DFT (PBEsol) run on monoclinic GaIn5P6 in C2, #5, neutral vacancy on the P sublattice (site 1 of 3), 36-atom supercell (remark: doubtful: it relaxed to a cell whose proportions differ from the given one's by over 8%) finished: net spin magnetisation per cell = 0.146 μB, largest local spin magnetic moment μ_spin = 0.011 μB
DFT (r2SCAN) run on Mg2Au in Pnma, neutral Mg vacancy (site 1 of 2), 24-atom cell finished: density of electronic states g(E) within roughly 0.4 eV on either side of the Fermi level = 0.323 states/eV per atom
DFT (r2SCAN) run on tetragonal MnCs3H5 in I4/mcm, #140, neutral H self-interstitial, 36-atom host supercell, chemical potentials taken from the elemental phases finished: defect formation energy = 0.17 eV
PBEsol+DMFT run on trigonal Sn4NbS8Se2 in P-3m1, #164, Cl dopant on a Se site, 1 out of 6 finished: largest persistent d-electron local moment in the paramagnet = 0.354 μB, max. d-shell μ_inst = 1.700 μB
DFT (PBEsol) run on (010)-oriented orthorhombic ZnMg2O3 surface in Cmmm, #65, t_film = 6.4 Å finished: specific surface energy = 0.89 J/m²
SOGGA11 run on monoclinic AgYCa2Se4 in P2/m, #10, As dopant on a Se site (next to 2 Ag, 3 Ca and 1 Y), 1 out of 16 (remark: doubtful) finished: net spin magnetisation per cell = 0.479 μB, largest local spin magnetic moment μ_spin = 0.075 μB
DFT (r2SCAN) run on (11-20)-oriented hexagonal Zr4GeC2S surface in P-6m2, #187, t_film = 6.7 Å finished: density of electronic states g(E) within roughly 0.2 eV on either side of the Fermi level = 0.561 states/eV per atom
hybrid DFT (HSE06) run on V5Mo4 in I4/mmm, (110) surface, 6.4 Å film finished: density of electronic states g(E) within roughly 0.2 eV on either side of the Fermi level = 0.862 states/eV per atom
DFT (PBEsol) run on orthorhombic SnCa2O4 in Pbam, #55, P dopant on an O site (4-fold site), 1 out of 16 finished: net spin magnetisation per cell = 1 μB, largest local spin magnetic moment μ_spin = 0.477 μB
DFT (PBEsol) run on Ga3InSe3S, neutral Ga antisite on the In site in a sheet, 32-atom host supercell, chemical potentials taken from the elemental phases finished: defect formation energy = -0.32 eV
hybrid DFT (HSE06) run on Ba2MgF6 in P-3m1, (10-10) surface, 19.9 Å film finished: theoretical minimum direct band gap = 6.796 eV
PBEsol+DMFT run on monoclinic Ni8Co4Fe in C2/m, #12 finished: largest persistent d-electron local moment in the paramagnet = 2.306 μB, max. d-shell μ_inst = 2.623 μB